Calculations on a surface Hf atom (bonded to 6 O, and to O of the adsorbate; 1.3 Å below the adsorbate-free surface's top heavy atom; one of 2 alike) beside intact adsorbed hexafluoroacetylacetone (enol) on pristine monoclinic HfO$_{2}$(-111) (coverage 0.76 per nm²) with PBEsol ΔSCF on r²SCAN+rVV10 geometries (remark: its lab check passed, but had no case like this; at best metastable, as a reacted form is lower; less sure for a transition metal in a compound) yield a Hf 4f7/2 binding energy shift relative to the substrate peak of -0.07 eV.

With r²SCAN on r²SCAN+rVV10 geometries, we obtain for a Si atom (bonded to O and 3 C) of intact adsorbed SiMe3(OMe) on amorphous Al$_{2}$O$_{3}$ surface with OH at an areal density of 7.2 nm⁻² (coverage 0.90 per nm²) (remark: one small patch, and a learned potential made the glass; the surface is metastable, as it has a lower form) a ground-state partial charge on Si from Bader analysis of 2.89 e, a Bader charge on Si in the core-hole state, including the charge of the hole of 2.10 e and a gain in QTAIM electron population of the adsorbate due to the core hole (exaggerates the charge transfer) of 0.08.

Calculations on gaseous OBr2 (name: oxygen dibromide) with binary-encounter-Bethe (BEB) theory on Hartree-Fock orbitals with an ωB97M-V threshold (remark: not checked against measurements) yield a maximum total electron-impact ionization cross section of 8.92 Å² and an electron energy E$_{max}$ at peak ionization cross section of 71 eV.

Calculations on the gas-phase reaction MoO2Br2 + Si(NH2)(OSiH3)3 → MoO2(NH2)Br + SiBr(OSiH3)3 (second reactant: a molecular model of an amino group on oxide; surface modeled: silicon oxynitride) with transition-state theory with Eckart tunneling on ωB97M-V//ωB97X-D3(BJ) (remark: not checked against measurements; another of the model's groups binds in the highest saddle, which may lie too low) yield a log10 rate constant (cm3 molecule-1 s-1, 100 °C, high-P limit) of -22.1, a log10 rate constant (cm3 molecule-1 s-1, 200 °C, high-P limit) of -21.3, a log10 rate constant (cm3 molecule-1 s-1, 300 °C, high-P limit) of -20.8 and a log10 rate constant (cm3 molecule-1 s-1, 400 °C, high-P limit) of -20.4.

Calculations on the reaction C (adatom) + Ge (top layer) → C (top layer) + Ge (adatom) (incorporation of an adatom) on clean Ge(001)-(2×1) surface (2.56 nm² cell) with r²SCAN+rVV10 (remark: not checked against measurements; includes a rearrangement of the surface) yield an E$_{incorp}$ (negative if energetically favourable) of -0.80 eV.

With a collision-limit estimate on PBE0-D3(BJ), we obtain for the gas-phase reaction HfCl3(acac) → HfCl3 + acac (acac: acetylacetonato) (remark: not checked against measurements) a log₁₀ of the upper-bound high-pressure-limit rate coefficient in s⁻¹ at 200 °C of -36.9, a log₁₀ of the upper-bound high-pressure-limit rate coefficient in s⁻¹ at 300 °C of -27.0 and a log₁₀ of the upper-bound high-pressure-limit rate coefficient in s⁻¹ at 400 °C of -20.0.

With PBE0-D3(BJ)//ωB97X-D3(BJ), we obtain for the gas-phase ion-pair formation e⁻ + AlH(CF3) → Al(CF3)⁺ + H⁻ + e⁻ (remark: not checked against measurements) a thermochemical threshold E$_{th}$(0 K) of 9.82 eV.

Calculations on Cl-covered Ru(0001) at a coverage of 11.9 Cl atoms/nm², starting from the clean surface (0.76 nm² cell) with rev-vdW-DF2//r²SCAN+rVV10 (remark: r2SCAN+rVV10 missed its lab check on level shifts) yield a work function of 5.79 eV and a ΔWF vs. unmodified surface of 0.56 eV.

With scalar-relativistic ωB97M-V, we obtain for an isolated system of one neutral rubidium atom and one neutral cesium atom (lowest electronic state found, head-on collision, by centre-of-mass energy) (remark: not checked against measurements) a r$_{min}$ at 1 eV of 2.774 angstrom, a r$_{min}$ at 3 eV of 2.435 angstrom, a r$_{min}$ at 10 eV of 2.043 angstrom, a r$_{min}$ at 30 eV of 1.682 angstrom, a r$_{min}$ at 100 eV of 1.294 angstrom and a r$_{min}$ at 300 eV of 0.973 angstrom.

Calculations on a nearest-neighbor As$_{\mathrm{Si}}$–V$_{\mathrm{C}}$ pair in 4H-carborundum (4H polytype, charge 0, spin 1/2, on the hexagonal site of Si and the quasi-cubic site of C, about Cs symmetry) with DD-PBE0 on HSE06 geometries yield a total net spin on arsenic atoms of 0.04 electrons, a total net spin on carbon atoms of 0.30 electrons and a total net spin on silicon atoms of 0.67 electrons.

With LAK ΔSCF on r²SCAN geometries, we obtain for a Ga atom (neighbours O at 1.85, 1.88, 1.89 and 1.92 Å; nearest metal Zn at 2.77 Å; 2.91 Å from the defect) at an O vacancy (charge +2; the missing O was bonded to 1 In and 2 Ga; nearest metals In at 1.8 Å, Ga at 2.1 Å, Ga at 2.9 Å, Zn at 3.2 Å and Ga at 3.3 Å) in amorphous indium gallium zinc oxide with an atomic ratio of In:Ga:Zn = 1:2:1 (remark: not checked against measurements; a learned potential made the glass; without the cell's charged background, about 0.2 eV higher per unit of positive charge) a XPS chemical shift ΔE$_{b}$ of the Ga 2p level relative to its mean in the defect-free film of 0.17 eV.

Calculations on the formation of TiCl$_{3}$ and SiCl$_{4}$ from TiCl$_{4}$ and SiCl$_{3}$ via gas-phase abstraction with PW6B95-D3(BJ)//ωB97X-D3(BJ) (remark: the same calculation in ωB97M-V missed its lab check on activation energies) yield an activation enthalpy ΔH‡ at 298 K for the doublet pathway from isolated reactants of -10.7 kJ/mol.

With r²SCAN+rVV10, we obtain for the reaction Si2H6(g) → SiH3* + SiH3* (dissociative adsorption) at the two atoms of one dimer (bare Si and bare Si) on otherwise hydrogen-terminated silicon (001)-(2×1) with one phosphorus atom just below the adsorption site (2.36 nm² cell) (remark: not checked against measurements) an adsorption energy of the reactant before it reacts (negative values mean binding) of -0.41 eV and an energy change on going from the separated reactants to the product of -1.73 eV.

With PBEsol on r²SCAN+rVV10 geometries, we obtain for an unsupported (001) nanosheet comprising 8 cationic layers of orthorhombic Pca21-ZrO$_{2}$ (polar axis c, 1×2 cell, with 1 × (O²⁻ added on the positive face and O²⁻ taken off on the negative face) per 53 Å² cell) (remark: not checked against measurements; rough, as the bare film leaves this phase) a ΔE per added surface charge pair vs. the bare slab (ΔE < 0 is favorable) of 1.995 eV.

Calculations on an isolated system of one neutral gallium atom and one neutral krypton atom (lowest electronic state found) with scalar-relativistic r²SCAN yield an E$_{HOMO}$ at R = 2 Å of -2.65 eV, an E$_{HOMO}$ at R = 2.2 Å of -2.73 eV, an E$_{HOMO}$ at R = 2.4 Å of -2.82 eV, an E$_{HOMO}$ at R = 2.6 Å of -2.90 eV, an E$_{HOMO}$ at R = 2.8 Å of -2.97 eV and an E$_{HOMO}$ at R = 3 Å of -3.03 eV.

Calculations on the 30° Shockley partial dislocation in CdTe (cadmium(II) telluride) (space group F-43m) (Burgers vector 1/6⟨112⟩, line along ⟨110⟩, glide plane (111), core structure: glide set, unreconstructed, dipole array with cores 22 Å apart) with HSE06 on r²SCAN geometries (remark: not checked against measurements) yield an average line energy of the Cd- and Te-terminated dislocation cores, sum of core, elastic strain and fault terms of 0.208 eV/Å.

Calculations on the gas-phase reaction SiMe3(OtBu) → SiMe3(OH) + Me2C=CH2 with PBE0-D3(BJ) (remark: not checked against measurements) yield a reaction enthalpy ΔH$_{r}$ at T = 298 K of 61.3 kJ/mol and a reaction entropy change at 298 K, 1 bar of 187 J/(mol K).

With r²SCAN on HSE06 geometries, we obtain for a nearest-neighbor B$_{\mathrm{Si}}$–Ge$_{\mathrm{Si}}$ pair in alpha-quartz silicon(IV) oxide (space group P3$_{2}$21) (charge 0, spin 1/2, about C1 symmetry, nucleus: Si with 4 O at 1.61 to 1.62 Å, 3.65 Å from the atom with the most spin) (remark: the isotropic part lacks core polarization) a ²⁹Si a$_{iso}$ of 1.35 MHz and an axial component b of the ²⁹Si hyperfine tensor (A∥ = a + 2b) of -0.32 MHz.

Calculations on F_O in amorphous In-Ga-Zn-O (In:Ga:Zn = 1:3:2) (at an O site originally bonded to Ga at 1.82 Å, Zn at 1.99 Å, Zn at 2.00 Å, Zn at 2.02 Å) with DD-PBE0 (remark: a learned potential made the glass; not checked against measurements; one site in one model) yield a trap depth E$_{c}$ − E$_{t}$ (+1/-1) of 0.05 eV.

With ωB97M-V//ωB97X-D3(BJ), we obtain for gaseous SiI(OMe) (name: iodo(methoxo)silicon) an I 5p component of the MO emptied upon vertical ionization of 50 %, a Si 3s component of the MO emptied upon vertical ionization of 22 %, a Si 3p component of the MO emptied upon vertical ionization of 21 % and a r$_{rms}$ (ionized orbital, vertical ionization) of 2.1 angstrom.

Calculations on CuAu-type NaBi (r2SCAN structure) with r²SCAN + Boltzmann transport with a constant mean free path (remark: this method missed its lab check; without dispersion, so weakly bound layers or chains may lie too far apart; the lattice has imaginary phonons at 295 K in one or more functionals; a component's sign depends on the scattering that is assumed; so anisotropic that a polycrystal's value can lie far from the mean) yield an initial slope dρ_H/dB of the ordinary Hall resistivity for B ∥ a at 295 K (negative if electron-like) of 2.59 ×10⁻¹⁰ m³/C, an initial slope dρ_H/dB of the ordinary Hall resistivity at 295 K for B ∥ c (negative if electron-like) of 0.115 ×10⁻¹⁰ m³/C and an ordinary ⟨R$_{H}$⟩ (295 K, B → 0, orientation average) of 1.77 ×10⁻¹⁰ m³/C.

With HSE06 on r²SCAN+rVV10 geometries, we obtain for monoclinic (P21/c) HfO2 with In on 6.25% of the cation sites and Nb on 6.25% of the cation sites (stress-free, one quasi-random Hf28In2Nb2O64 cell) (remark: not checked against measurements) an E$_{HOMO}$ − E$_{HOMO}$(polar Pca2_1 phase), anion-aligned of 0.03 eV and a ΔE$_{C}$ relative to the polar Pca21 phase (aligned at the anions) of -0.06 eV.

Calculations on an N atom (bonded to H, C and Si) of intact adsorbed SiH2(NHtBu)2 on adsorbate-free (111) surface of CoSi$_{2}$ with Si/Co/Si as its top three atomic layers (coverage 0.91 per nm²) with r²SCAN+rVV10 (remark: at best metastable, as a reacted form is lower) yield a d_N-H of 1.02 angstrom, a d_N-C of 1.49 angstrom, a d_N-Si of 1.70 angstrom and a height above the topmost non-hydrogen atom of the adsorbate-free surface of 3.1 angstrom.

Calculations on magnesium- and silicon-codoped wurtzite GaN, with 8.33% and 8.33% of cation sites occupied, respectively ((0001) film at -2% biaxial strain, one quasi-random Ga40Mg4Si4N48 cell) with r2SCAN (remark: the same calculation in r2SCAN+rVV10 missed its lab check) yield an ε∞ (E ⊥ c) of 5.07 and an ε$_{∞}$,∥ of 5.38.